Formula, Space group, Case, Theory, Remark, Result
MgBeSi2As3P, P1, -, hybrid DFT (HSE06), -, E_form -0.34 eV per atom
In3GaAl4N8, "P-4, No. 81", "neutral N monovacancy (V_N) (next to 2 Al, 1 Ga and 1 In), 32 atoms per supercell, pure elements as reference", DFT (r2SCAN), -, formation energy 4.09 eV
Pd4Ag(001) surface, "Immm, No. 71", 6.9 Å thick film, hybrid DFT (HSE06), -, average DOS within approximately ±0.2 eV of the Fermi level 0.810 states/eV per atom
Hf3CN2, "P4/mmm, No. 123", "neutral N monovacancy (V_N) (site 3 of 3), 48 atoms per supercell, pure elements as reference", PET-OMAD-S (machine-learned potential), -, formation energy 4.10 eV
Sc3S2(0001) surface, "R-3c, No. 167", 5.8 Å thick film, DFT-LDA, -, average DOS within approximately ±0.2 eV of the Fermi level 1.333 states/eV per atom
Mn4ZnN3, P63/mmc, -, DFT (PBEsol), -, E_form -0.31 eV per atom
Ba3ZrTa2O9, "P4/mmm, No. 123", "neutral Ba monovacancy (V_Ba) (site 1 of 2), 30 atoms per supercell, pure elements as reference", r²SCAN-L, doubtful: it includes the strain energy of another functional's geometry, formation energy 2.14 eV
Li2Ba2BiSb, "Imma, No. 74", -, hybrid DFT (HSE06), -, formation energy referenced to the P4/nmm phases of LiBaBi and LiBaSb 1.315 meV per atom
K2TiWN4 (potassium titanium tungsten nitride), I-4, "neutral titanium antisite on the potassium site (site 1 of 2), simulation box of 40 atoms", vdW-DF2, -, total spin magnetic moment of the cell 2.965 μB; maximum atom-resolved spin moment 1.642 μB
Au8Ag, "I4/mmm, No. 139", -, WC, -, average DOS within approximately ±0.2 eV of the Fermi level 0.293 states/eV per atom
Ti4W4C5, "R3m, No. 160", "O substitutional on C (O_C) (site 2 of 3), 1 out of 10", hybrid DFT (HSE06), -, substitution energy -1.55 eV
ScPd2Ga(10-10) surface, "P63/mmc, No. 194", 7.4 Å thick film, optB88-vdW, -, WF 4.04 eV
Al2GeTe, "I-42d, No. 122", -, PET-OMat-S (machine-learned potential), -, V/N 27.5 A^3/atom
Hf2S, "P63/mmc, No. 194", "Co substitutional on Hf (Co_Hf), 1 out of 16", PET-OMat-S (machine-learned potential), -, substitution energy 1.54 eV
MgPtCuIn, "F-43m, No. 216", "Co substitutional on Cu (Co_Cu), 1 out of 8", hybrid DFT (HSE06), -, average DOS within approximately ±0.4 eV of the Fermi level 0.272 states/eV per atom; spin polarization near the Fermi level -1.64 %; total spin magnetic moment of the cell 1.841 μB; maximum atom-resolved spin moment 1.927 μB
Ir2Ga9, "Pc, No. 7", "Si substitutional on Ga (Si_Ga) (site 4 of 9), 1 out of 36", DFT (PBEsol), -, substitution energy 0.17 eV
Rb2MnHgCl6(11-20) surface, "R-3, No. 148", 10.9 Å thick film, DFT (r2SCAN), not the ground state, calculated band gap 2.02 eV
Ta15Ru, "Pm-3m, No. 221", "neutral Ta monovacancy (V_Ta) (site 4 of 4), periodic cell with 32 atoms", hybrid DFT (HSE06), -, average DOS within approximately ±0.4 eV of the Fermi level 0.896 states/eV per atom
L12 Pt3Ag, Pm-3m, "Ir substituting for Ag, 1 in 8", DFT (PBEsol), -, substitution energy 0.18 eV
Hf2NbPd9, P4/mmm, "Ti substituting for Hf, 1 in 4", HSEsol, -, average DOS within approximately ±0.4 eV of the Fermi level 0.314 states/eV per atom; spin polarization near the Fermi level 39.94 %; total spin magnetic moment of the cell 2.307 μB; maximum atom-resolved spin moment 1.210 μB
HfCo4Al3, P4/mmm, -, BEEF-vdW, -, average DOS within approximately ±0.4 eV of the Fermi level 0.519 states/eV per atom; spin polarization near the Fermi level 26.31 %; maximum atom-resolved spin moment 0.351 μB
Zr3CoNi2Al3, "P-62m, No. 189", -, DFT (PBEsol), without LO-TO splitting, ω_max(Γ) 337 cm-1
4H-AgI, -, "freestanding sheet, thickness of 2 layers", DFT-LDA, -, EA 4.23 eV
CuAl2-type Ta2Ni, "I4/mcm, No. 140", "In substitutional on Ni (In_Ni), 1 out of 8", DFT (PBEsol), -, substitution energy 2.28 eV